Computed values

Crystal & Symmetry & System & Theory & Calculated band gap [eV] \\
\hline
potassium magnesium silver selenide (KMgAgSe₂) & P2/c, No. 13 & - & MGGAC & 2.8 \\
tin zinc telluride (SnZnTe₂) & P6₃mc, No. 186 & isolated sheet, 1L & HSE06+D3(BJ) & 1.6 \\
V2W & P-3m1 & (10-10) surface, 11.0 Å film & v2-sregTM & 0.0 \\
strontium bismuth zirconium oxide (SrBi₂ZrO₆) & R3, No. 146 & - & hybrid DFT (HSE06) & 4.3 \\
intermetallic YPtZnAl₂(100) surface & I4mm, No. 107 & slab thickness = 6.1 Å & hybrid DFT (HSE06) & 0.0 \\
Hf₂CSb & R3̄m, No. 166 & - & hybrid DFT (HSE06) & 0.0 \\
HgPbCdMgSe₄ & I4̄, No. 82 & - & evGW0@r2SCAN & 2.1 \\
intermetallic ScMo₅ & Cmmm, No. 65 & - & hybrid DFT (HSE06) & 0.0 \\
Cu6InSn & P-6m2 & (11-20) surface, 5.4 Å film & HISS & 0.0 \\
rubidium yttrium scandium sulfide (Rb₂YScS₄) & - & (112̄0)-oriented slab, approx. thickness 8 Å, Na instead of the outermost Rb & hybrid DFT (HSE06) & 3.5 \\
tantalum vanadium oxide (Ta₂VO₆) & C2/m, No. 12 & (010) face, slab thickness = 7.4 Å & hybrid DFT (HSE06) & 2.1 \\
intermetallic V₂Ru(001) surface & Cmcm, No. 63 & slab thickness = 10.5 Å & DFT (r2SCAN) & 0.0 \\